Computed values

formula, system, functional, remark, result
hydroxylated α-Al2O3(0001) slab bearing 15.3 bridging OH per square nanometer of surface, "band of the symmetric Mo-O stretch of O bonded to two Al and Mo (mixed with the skeletal bend at Al bonded to six O; bend of OH bonded to two Al; one mode per cell) at the reacting site before the step O-H* + (O)2MoF4* → (O)3MoF3* + HF (earlier: MoF6 binds at O-H and loses F as HF, then the grafted group loses F as HF to another O-H), cell area 1.4 nm²", DFT (PBEsol), -, average length of the stretching bonds 1.846 Å
otherwise clean Si0.5Ge0.5(001)-(2×1) coherently strained to Si (−2.0% strain), "reaction NH* → N* + H* (decomposition of an adsorbed fragment; the group's H moves to a surface Ge atom that is bonded to its site) bridging neighbouring atoms of two dimers in one row (Si and Si), 2.36 nm² surface cell", rev-vdW-DF2//r2SCAN+rVV10, not checked against measurements; one random arrangement of the alloy; the surface rearranged as it relaxed, reaction energy (negative = exothermic) 0.77 eV; reaction energy for forming the product at the most favourable site found 0.47 eV
"vacancy-compensated Al-doped Pca2₁ Hf0.25Zr0.75O2, Al on 6.25% of cation sites and vacancies on 1.56% of O sites", "stress-free, single Zr23Hf7Al2O63 special quasirandom structure, collective polarization reversal through the Pbcm intermediate with oxygen crossing the cation planes", r2SCAN+rVV10, this method missed its lab check; real films switch at far lower fields, "intrinsic coercive field from the maximum slope of the switching path, forward 16.7 MV/cm; homogeneous-switching coercive field from the path's steepest slope, backward 13.3 MV/cm"
transition-state structure for H diffusing into the Ti(0001) slab, "H coverage 1.9 atoms/nm², between the most stable surface site and the most stable subsurface site up to 2.15 Å deep", rev-vdW-DF2, "magnetic, but relaxed without spin", height of H relative to the top atomic plane of the clean surface -0.16 Å; shortest H–Ti distance 1.80 Å; net Bader charge of H -0.78 e
reaction Ni(CH3C(O)CHC(CH2)O)(acac)* → Ni(acac)* + CH3C(O)CHC(CH2)O* on Al-terminated NiAl(100), acac: acetylacetonate, harmonic transition-state theory on optB88-vdW//rev-vdW-DF2, "the same calculation in rev-vdW-DF2 missed its lab check on barriers; the barrier may be far too high, as the path may not begin at the reactant's lowest pose", "log10 k_fwd (s⁻¹) at 200 °C 5.3; log10 k_fwd (s⁻¹) at 300 °C 6.9; log10 k_fwd (s⁻¹) at 400 °C 7.9; lg(k_rev/s⁻¹) at 300 °C, site-normalised, unit coverages -2.9"
O vacancy with added 2 F near the interface of SiO2 on Si0.75Ge0.25(001) strained to Si, 0.3 Å from interface 1 on the Si0.75Ge0.25 side, HISS, one site in one model; includes a wider rearrangement of the stack; not checked against measurements, "passivation reaction energy relative to F2 molecules, with the Fermi level at Si0.75Ge0.25 midgap (negative if exothermic) -8.62 eV; passivation reaction energy (negative if exothermic) from 2 HF, releasing H2 (Fermi level at mid-gap of Si0.75Ge0.25) -2.53 eV"
MgO, "vacancy–Ga complex (v_O–Ga_Mg), global-minimum configuration found for each charge state", HSE06 hybrid DFT, not checked against measurements, "trap level Et − Ev (0/-1) 5.86 eV; d(ET − EV)/dp, 0/-1 level 47 meV/GPa; d[EC − ε(0/-1)]/dP 18 meV/GPa"
antipolar Pbca-Hf0.5Zr0.5O2 with 12.5% of the host cations replaced by scandium and 3.12% of the oxygen sites left vacant to compensate, "in-plane lattice fixed to the polar phase's (111) plane at 0% biaxial strain, most stable orientation of this phase, one Hf14Zr14Sc4O62 special quasirandom structure", DFT-LDA, not checked against measurements, calculated bandgap (counting any defect levels) 3.7 eV